Si(111), with one H on each top Si atom, band of the antisymmetric Hf-Cl stretch of Cl bonded to Hf (2 modes per cell) at the reacting site after the step Si-H* + HfCl4 → Si-HfCl3* + HCl, 1.2 nm² cell; rev-vdW-DF2 (remark: not checked against measurements; the product may have lower forms); infrared band strength per cell for out-of-plane polarisation 0.0 km/mol
α-cristobalite SiO2(101) with 4.9 NH2 per nm², band of the twist of CH2 bonded to C and N (3 modes per cell) at the reacting site after the step N-H* + Hf(NEtMe)4 → N-Hf(NEtMe)3* + HNEtMe, 1.6 nm² cell; DFT-PBEsol (remark: not checked against measurements; one of several forms of this termination; the product may have lower forms; rough, from few k-points); per-cell infrared absorption intensity summed over x and y in the surface plane 10 km/mol